a free-standing (001) film of 6 cation layers cut from tetragonal (P42/nmc) Hf0.5Zr0.5O2, indexed on a 3.6 × 3.6 × 5.2 Å cell, Hf and Zr in alternate planes, in-plane lattice relaxed, with areas as cut, bare / r2SCAN+rVV10 (remark: not checked against measurements; the film left that phase as it relaxed, and what it became depends on the search; the k-mesh can miss a band edge) / electron affinity referenced to the mean vacuum level of the two surfaces 3.51 eV